Simulation summary

Task: estimate the rSCAN result for VTaN in P31m, #157 (remark: doubtful: it includes the strain energy of another functional's geometry).
Answer: formation energy -1.0 eV/atom

Task: estimate the DFT (PBEsol) result for Cu2InAlS2Se2 in C2.
Answer: formation energy -0.6 eV/atom

Q: What does DFT-LDA give for mercuric silicofluoride in R-3, #148 (remark: doubtful: it includes the strain energy of another functional's geometry)?
A: The formation energy is -2.8 eV/atom.

Q: What does SevenNet-0 (machine-learned potential) give for Ir10MoTa in C2/m, #12?
A: The formation energy is -0.3 eV/atom.

Task: estimate the MS-B86bl result for HfVS4 in P-6m2, #187 (remark: doubtful: it includes the strain energy of another functional's geometry).
Answer: formation energy -1.0 eV/atom

Task: estimate the DFT (PBEsol) result for MgCd2Zn2S5 in Imm2.
Answer: formation energy -0.9 eV/atom

Q: What does rev-vdW-DF2 give for SnSSe in P21/m, #11?
A: The formation energy is -0.4 eV/atom.

Task: estimate the DFT-LDA result for Zn3V in Cmcm, #63 (remark: doubtful: it includes the strain energy of another functional's geometry).
Answer: formation energy 0.1 eV/atom

Task: estimate the DFT-LDA result for Ca2TaN3 in C2/c (remark: doubtful: it includes the strain energy of another functional's geometry).
Answer: formation energy -1.6 eV/atom

Task: estimate the DFT-LDA result for SnY2MgO6 in R-3, #148.
Answer: formation energy -3.1 eV/atom

Task: estimate the MACE-MPA-0 (machine-learned potential) result for Tl2SCl4IBr in I4mm.
Answer: formation energy -0.6 eV/atom

Task: estimate the r2SCAN+SOC result for AlTi6Sb2 in P-62m, #189.
Answer: formation energy -0.5 eV/atom

Q: What does hybrid DFT (HSE06) give for gadolinium(III) arsenate in I41/amd, #141?
A: The formation energy is -2.5 eV/atom.

Task: estimate the DFT (r2SCAN) result for MoAlSb in I4mm.
Answer: formation energy -0.1 eV/atom

Q: What does hybrid DFT (HSE06) give for RhFeSi2 in P4/mmm, #123?
A: The formation energy is -0.4 eV/atom.

Q: What does DFT-LDA give for Zn2HgAsI3 in Pm?
A: The formation energy is -0.5 eV/atom.

Task: estimate the r2SCAN+D3(BJ) result for ZnCsSbCl6 in P312, #149.
Answer: formation energy -1.4 eV/atom

Q: What does DFT-LDA give for NiMo2W in I4/mmm, #139 (remark: doubtful: it includes the strain energy of another functional's geometry)?
A: The formation energy is 0.2 eV/atom.

Task: estimate the DFT (r2SCAN) result for SnGeSi4 in Cm, #8.
Answer: formation energy 0.1 eV/atom

Q: What does DFT (r2SCAN) give for ZnGa2GeO6 in R3, #146?
A: The formation energy is -1.9 eV/atom.

Q: What does vdW-DF2 give for AgIr3Ru2 in P4/mmm, #123 (remark: doubtful: it includes the strain energy of another functional's geometry)?
A: The formation energy is 0.2 eV/atom.

Q: What does DFT (r2SCAN) give for RbCsTe in P4/nmm, #129?
A: The formation energy is -1.2 eV/atom.

Task: estimate the PET-MAD-S 1.6 (machine-learned potential) result for Ta3Sb in Pm-3n, #223.
Answer: formation energy -0.2 eV/atom

Q: What does DFT-LDA give for SrRbCsSe2O8 in R3m, #160 (remark: doubtful: it includes the strain energy of another functional's geometry)?
A: The formation energy is -1.8 eV/atom.

Task: estimate the DFT (PBEsol) result for CoAuSr2Si2 in P-4m2, #115 (remark: not the ground state).
Answer: formation energy -0.4 eV/atom

Q: What does DFT-LDA give for InScO3 in R32 (remark: doubtful: it includes the strain energy of another functional's geometry)?
A: The formation energy is -2.9 eV/atom.

Q: What does TM give for ordered GaP0.5As0.5 in C2/m, #12 (remark: doubtful: it includes the strain energy of another functional's geometry)?
A: The formation energy is -0.2 eV/atom.

Task: estimate the DFT (PBEsol) result for ordered InP0.8As0.2 in Imm2, #44.
Answer: formation energy -0.2 eV/atom

Task: estimate the MACE-MPA-0 (machine-learned potential) result for CuInSn in P21/m.
Answer: formation energy 0.0 eV/atom

Task: estimate the LAK result for GaZr2N in R3m, #160 (remark: doubtful: it includes the strain energy of another functional's geometry).
Answer: formation energy -1.2 eV/atom

Q: What does MACE-MPA-0 (machine-learned potential) give for YK2O6Cl in Fm-3m, #225?
A: The formation energy is -1.1 eV/atom.

Q: What does SevenNet-0+D3(BJ) (machine-learned potential) give for MgCaSe2 in Cmcm, #63?
A: The formation energy is -1.6 eV/atom.